Simulation summary

1. tetragonal HfO2:La,Ta (P42/nmc, 12.5% La and 12.5% Ta relative to all cations), relaxed lattice parameters and positions (zero stress), one Hf24La4Ta4O64 SQS, no configurational averaging: HSE06 on r2SCAN+rVV10 geometries (remark: the same calculation in r2SCAN+rVV10 missed its lab check; the polar phase is strongly distorted; the tetragonal cell is distorted, and is tetragonal only on average) energy relative to the polar o-phase (Pca2_1) 6.6 meV per formula unit
2. splitting of a free HfHCl2 molecule into neutral HfHCl and Cl fragments: ωB97M-V//ωB97X-D3(BJ) (remark: not checked against measurements; spin-contaminated) BDE(0 K) 5.30 eV
3. dissociation of adsorbed IrF into adsorbed Ir and F on Ir(111) with 16.5 preadsorbed Si atoms per nm², supercell area of 1.03 nm²: harmonic transition-state theory on rev-vdW-DF2 (remark: this method missed its lab check on clean surfaces' barriers; the surface itself rearranges; the layer rearranges into a lower form than its reference; the layer has a lower arrangement that the search missed; the barrier may be far too high, as the path may not begin at the reactant's lowest pose; counts from the reactant's rearranged layer; the top may be too high, as its layer is in a higher form than the reactant's; the layer is metastable) lg(k_fwd/s⁻¹) at 200 °C 7.9, lg(k_fwd/s⁻¹) at 300 °C 8.7, lg(k_fwd/s⁻¹) at 400 °C 9.3
4. 4H-SiC, nitrogen at an interstitial site complexed with nitrogen at an interstitial site, 4H polytype, charge +1, spin 1/2, about C1 symmetry, nucleus: N with 2 C at 1.42 to 1.43 Å and 1 Si at 1.67 Å, part of the defect and with the most spin: DFT-HSE06 (remark: this charge is never the stable one) PAW-sphere p spin population of the atom 0.159 electrons
5. Al [Fm-3m, no. 225], free-standing [100] NW (diameter 2.35 nm), 109-atom repeat unit, axial transport at 300 K: DFT-r2SCAN (remark: not checked against measurements; the k-mesh may miscount a channel) ballistic conductance Gb 60.1 G₀, ballistic conductance normalised to cross-sectional area 1.07 ×10¹⁵ S/m², ballistic conductance per area normalized to the bulk value 0.728, conductivity relative to bulk at the same constant relaxation time 0.557
6. Si, substitutional silver, charge -2, spin 1/2, about C1 symmetry, nucleus: Si with 3 Si at 2.32 to 2.36 Å and 1 Ag at 2.44 Å, with the most spin: DD-PBE0 on HSE06 geometries Voronoi atomic spin population ρ 0.230 electrons
7. Ga1 In1 O4 Zn1 [R3m, no. 160], iridium substituting for indium, dopant-favourable growth limit, (Δμ_Ir, Δμ_In) = (0, -2.49) eV with respect to the elements: r2SCAN with HSE06 band edges (remark: not checked against measurements) defect formation energy ΔHD,q (q = +3, EF = EV) -2.68 eV, defect formation energy ΔHD,q (q = +2, EF = EV) -2.35 eV, defect formation energy ΔHD,q (q = +1, EF = EV) -1.33 eV, defect formation energy ΔHD,q (q = 0, EF = EV) 0.62 eV, formation energy ΔEf with the Fermi level at the center of the bandgap 0.18 eV
8. Al1 Ru1 [Pm-3m, no. 221], interstitial helium (He_i) diffusion, in a 1 bar helium atmosphere, treated as a dilute solid solution with no compound phases: r2SCAN + harmonic transition-state theory (remark: not checked against measurements; the barrier differs much at the rougher settings that chose the path) log₁₀ of the permeability Φ (atoms m⁻¹ s⁻¹) at 100 °C -52.3, log₁₀ of the permeability Φ (atoms m⁻¹ s⁻¹) at 400 °C -21.6, log₁₀ of the permeability Φ (atoms m⁻¹ s⁻¹) at 800 °C -7.4
9. P1 Ta1 [I41md, no. 109], isolated 0.5 nm thick (100) slab, 3 monolayers, 300 K, transport along [001]: PBEsol on rescaled r2SCAN geometries (remark: not checked against measurements) ballistic conductance per unit width at E − EF = -0.2 eV 1.71 G₀/nm, ballistic conductance per unit width at E − EF = -0.1 eV 1.55 G₀/nm, ballistic conductance per unit width at E − EF = +0.1 eV 1.57 G₀/nm, ballistic conductance per unit width at E − EF = +0.2 eV 1.52 G₀/nm
10. a-InGaO (In:Ga = 3:1), O atom (bonded to 4 In; 3.60 Å from the defect) at an O vacancy (charge +2; the missing O was bonded to 3 In; nearest metals In at 2.3 Å, In at 2.5 Å, In at 2.6 Å, In at 2.6 Å and Ga at 3.5 Å): DFT-r2SCAN (remark: such values missed their lab check; a learned potential made the glass; the sign means little, as η is near 1) ¹⁷O quadrupole coupling C_Q (eQV_zz/h) -3.18 MHz, electric-field-gradient (EFG) asymmetry η 0.97
11. Cu1 P1 Si1 Zr1 [P4/nmm, no. 129], at the r2SCAN equilibrium geometry: r2SCAN + Boltzmann transport with a constant mean free path (remark: not checked against measurements) [ρ(B) − ρ(0)]/ρ(0) (orbital, B ⊥ J, mean of three axes, Bλ = 100 T nm) 2.6 %, [ρ(B) − ρ(0)]/ρ(0) (orbital, B ⊥ J, mean of three axes, Bλ = 1000 T nm) 100 %, longitudinal Lorentz-force magnetoresistance Δρ/ρ0 (three-axis mean, B × mean free path = 100 T nm) 1.6 %, longitudinal Lorentz-force magnetoresistance Δρ/ρ0 (three-axis mean, B × mean free path = 1000 T nm) 54 %
12. reaction O2* → 2 O* on Ru(0001) precovered with 1.3 dmbd per nm², 1.59 nm² cell, dmbd: 2,3-dimethylbutadiene: harmonic transition-state theory on RPBE//rev-vdW-DF2 log10 of the backward rate constant in site⁻¹ s⁻¹ at 300 °C and unit coverages -18.5
13. Al3 Zr1 [I4/mmm, no. 139], nickel substituting for aluminum, Al on 4d in the ideal crystal, tetragonal D0_23 polymorph: DFT-r2SCAN (remark: not checked against measurements) defect formation energy relative to the lowest-energy Ni site at the Al-rich limit where a native defect becomes spontaneous 1.24 eV, defect formation energy relative to the lowest-energy Ni site at the Zr-rich limit where a native defect becomes spontaneous 0.31 eV, defect formation energy relative to the lowest-energy Ni site, with chemical potentials halfway between their extremes 0.31 eV
14. gas-phase TaO homolysis to Ta and O: B2GP-PLYP-D3(BJ)//ωB97X-D3(BJ) (remark: not checked against measurements; includes a large, rough spin-orbit shift; an atom's spin-orbit lowering may be too small) BDE(0 K) 8.05 eV
15. isolated neutral Ca–Ti atom pair, lowest electronic state found, head-on collision, vs. center-of-mass energy: scalar-relativistic PBE0 (remark: not checked against measurements) distance of closest approach at 1000 eV 0.4822 Å, distance of closest approach at 3000 eV 0.3205 Å
16. SiH3(NEt2) adsorbed on bare Co(0001), molecularly adsorbed at 1.19 per nm²: vdW-DF2 (remark: the same calculation in r2SCAN+rVV10 missed its lab check; partly dissociated, with a bond stretched by over 18%; at best metastable, as a reacted form is lower in r2SCAN+rVV10) adsorption energy E_ads (negative = exothermic) -0.79 eV
17. α-quartz SiO2, diffusion of the S_O-V_O complex, path: the lowest for long-range travel along one line, charge 0: DFT-HSE06 (remark: a rival form or path lies close; not checked against measurements) lowest principal value of the elastic dipole difference, saddle point minus orientation-averaged ground state (positive = expansive) -12.8 eV, ΔP2 (ΔP1 ≤ ΔP2 ≤ ΔP3), principal values of the saddle-point elastic dipole minus the orientation-averaged ground-state dipole, positive = expansive 4.8 eV, maximum eigenvalue of the elastic dipole difference P_saddle − ⟨Pgs⟩, with ⟨ ⟩ the average over orientations (positive = expansive) 7.8 eV
18. Al1 N1, magnesium at an interstitial site, defect charge +2, conc. 1E20 cm-3, w/o free-carrier scattering, directional avg.: HSE06 (partly with r2SCAN force constants) + T-matrix and Boltzmann transport (remark: the same calculation in r2SCAN missed its lab check on dopants that give free carriers; the defect's scattering is probably a little low) lattice contribution to thermal conductivity at room temperature including boundary scattering with Lb = 20 nm 26.1 W/mK, lattice contribution to thermal conductivity at room temperature including boundary scattering with Lb = 100 nm 54.0 W/mK, lattice contribution to thermal conductivity at room temperature including boundary scattering with Lb = 1000 nm 105 W/mK
19. wurtzite Al0.67Sc0.33N containing 16.7 at.% yttrium relative to total cations, (0001) epitaxial film, +3% biaxial strain, alloy modeled by one Al24Sc16Y8N48 SQS: r2SCAN+rVV10 (remark: the same calculation in HSE06 missed its lab check) computed band gap (counting any defect levels) 2.31 eV
20. gas-phase dissociative ionization e⁻ + AlHMeCl → AlHMe⁺ + Cl + 2 e⁻: r2SCAN-D4//ωB97X-D3(BJ) (remark: not checked against measurements) thermochemical onset at 0 K 11.87 eV
21. an isolated pair of neutral Cu and Ba atoms, lowest electronic state found, head-on collision, by centre-of-mass energy: scalar-relativistic r2SCAN (remark: not checked against measurements) distance of closest approach at 1000 eV 0.642 Å, distance of closest approach at 3000 eV 0.4592 Å
22. tBuNH2 adsorbed on fluorinated α-Al2O3(0001), with 15.3 bridging F per nm², coverage 0.73 per nm², intact: r2SCAN+rVV10 (remark: not checked against measurements) adsorption energy E_ads (negative = exothermic) -0.38 eV
23. Chevrel-phase YMo6Se8, at the r2SCAN equilibrium geometry: r2SCAN + Boltzmann transport with a constant mean free path (remark: this method missed its lab check; the mean Hall coefficient's sign depends on the scattering that is assumed; the bands' parts of the mean Hall coefficient nearly cancel, so unequal scattering could change even its sign; so anisotropic that a polycrystal's value can lie far from the mean) weak-field ordinary Hall coefficient at 295 K with the magnetic field along the a axis 10.1 ×10⁻¹⁰ m³/C, weak-field ordinary Hall constant at 295 K for a c-axis field (positive if hole-like) -21.4 ×10⁻¹⁰ m³/C, ordinary RH at 295 K (low-field limit, directional average, negative if electron-like) -0.373 ×10⁻¹⁰ m³/C
24. gaseous AsCl2(NHtBu)⁺, doublet, cation of: (tert-butylamino)dichloroarsine: ωB97X-D3(BJ) (remark: the ion is at best metastable) ZPE 3.830 eV